Calculations on a surface Cu atom (bonded to 9 Cu, and to Cl of the adsorbate; level with the adsorbate-free surface's top heavy atom; one of 2 alike) beside intact adsorbed SiCl3 on Cu(111) (clean surface) (adsorption density 1.14 nm⁻²) with RPBE ΔSCF on r²SCAN+rVV10 geometries (remark: its lab check passed, but had no case like this) yield a binding energy of the Cu 2p3/2 photoemission line (zero at the Fermi level, calibrated using one measured line) of 932.60 eV and a Cu 2p3/2 binding energy shift relative to the substrate peak of -0.21 eV.